The reaction EtOH → OEt* + H* (by O-H scission, opening one of the surface's Si-O bonds; EtOH = ethanol) on amorphous SiO$_{2}$ surface with an OH density of 4.1 nm⁻² (1.45 nm² supercell, gas pressure 10 Pa) was studied in transition-state theory on HSE06-D3(BJ)//r2SCAN+rVV10 (remark: r2SCAN+rVV10 missed its lab check on sticking probabilities; a lower path may exist; one patch of a glass that a learned potential made; the product can fall back, so it assumes a further step that takes 1 s; the slab has a lower form; with estimated vibrations), where its log10 of the site-normalised net rate (s⁻¹) at 150 °C, parallel reactions not considered equals -4.9, its log10 of the site-normalised net rate (s⁻¹) at 250 °C, parallel reactions not considered equals -5.7, its log10 of the site-normalised net rate (s⁻¹) at 350 °C, parallel reactions not considered equals -6.9 and its log10 of the site-normalised net rate (s⁻¹) at 450 °C, parallel reactions not considered equals -7.7.